Computed values

amorphous porous organosilicate (SiCOH) with a 2:3 molar ratio of methyl groups to silicon (Si$_{27}$C$_{18}$O$_{45}$H$_{54}$ structural model), reaction Si-CH3 + HCl → Si-Cl + CH4 of one molecule with one Si-CH3 bond, at one 1.84 Å bond picked as typical, with the attacked Si bonded to 3 O and 1 C, and the leaving C to 3 H and 1 Si at angles of 111°, 111° and 112° to the bond, before the molecule comes by r2SCAN+rVV10 (remark: the glass is a bond-switching model) → Bader atomic charge Q of the attacked silicon centre 3.17 e, net atomic charge of the leaving C from Bader analysis -0.77 e